a-SiO$_{2}$ (4.1 OH/nm²), band of the umbrella of CH3 bonded to N (2 modes per cell) at the reacting site before the step O-H* + (O)2Hf(NEtMe)2* → (O)3Hf(NEtMe)* + HNEtMe (earlier: Hf(NEtMe)4 binds at O-H and loses NEtMe as HNEtMe, then the grafted group loses NEtMe as HNEtMe to another O-H), cell covering 1.5 square nanometres / GGA-PBEsol (remark: not checked against measurements; one small patch, and a learned potential made the glass; rough, from few k-points) / total in-plane IR intensity per cell (both components added) 9.5 km/mol